Simulation summary

With HSE06, we obtain for MgO in P42/mnm (-0.5% uniaxial strain along [110]) a theoretical energy gap of 5.02 eV. When unstrained MgO (rocksalt, Fm-3m) is measured, the band gap is 7.77 eV (300 K).

Calculations on Rb$_{4}$Li$_{2}$BiSb in Amm2, No. 38 (-1.5% uniaxial strain along [001]) with mTASK yield a theoretical energy gap of 2.94 eV.

With HSE06, we obtain for Li$_{2}$GeSe$_{3}$ in Imm2, No. 44 (+1% biaxial strain in the (001) plane) a theoretical energy gap of 1.53 eV.

With r2SCAN, we obtain for Mn$_{3}$GaC in Pm$\bar{3}$m, No. 221 a theoretical energy gap of 0.00 eV.

Calculations on strontium dialuminate (SrAl$_{4}$O$_{7}$) in C2/c, No. 15 (+2% biaxial strain in the (001) plane) with HSE06 yield a theoretical energy gap of 5.29 eV. Experiment gives SrAl4O7 (C2/c) an optical gap of 5.11 eV (powder, doped with 15% Dy3+, combustion synthesis, UV absorption).

Calculations on Sr2Ag in Pnnm with HSE06 yield a theoretical energy gap of 0.00 eV.

With AK13, we obtain for Rb$_{6}$OTe$_{2}$ in P$\bar{3}$m1, No. 164 a theoretical energy gap of 4.69 eV.

With MS2, we obtain for hafnium diselenide (HfSe$_{2}$) in R$\bar{3}$m, No. 166 (at 4 GPa) (remark: doubtful: the gap is so narrow that the bands may be crossed or inverted) a theoretical energy gap of 0.07 eV. When HfSe2 (phase not stated) at ambient pressure is measured, the band gap is 1.13 eV (indirect, bulk).

Calculations on Lu$_{2}$CuAl$_{3}$ in P3m1, No. 156 with HSE06 yield a theoretical energy gap of 0.00 eV.

Calculations on tetragonal SiS2 in I-42d (+0.8% biaxial strain in the (001) plane) with evGW0@r2SCAN yield a theoretical energy gap of 4.88 eV.

With HSE06, we obtain for CsHgInF$_{6}$ in P312, No. 149 a theoretical energy gap of 5.03 eV.

With HSE06, we obtain for SrCa$_{2}$O$_{3}$ in P$\bar{3}$m1, No. 164 (at 6 GPa) a theoretical energy gap of 4.93 eV.